Calculated properties

layered hexagonal ZnO alloyed with Cd (25% of the cation sublattice), flat layers imposed, on a wurtzite-phase (0001) template at -3% epitaxial strain, single quasirandom Zn36Cd12O48 supercell by r2SCAN+rVV10 -> Q_Bader(Zn), mean 1.26 e, Q_Bader(Cd), mean 1.23 e, Q_Bader(O), mean -1.25 e
wurtzite ZnO with Na on 25% of the cation sites and Al on 25% of the cation sites, stress-free, one quasi-random Zn24Na12Al12O48 cell by r2SCAN+rVV10 -> Q_Bader(Zn), mean 1.28 e, Q_Bader(Na), mean 0.85 e, Q_Bader(Al), mean 2.56 e, Q_Bader(O), mean -1.49 e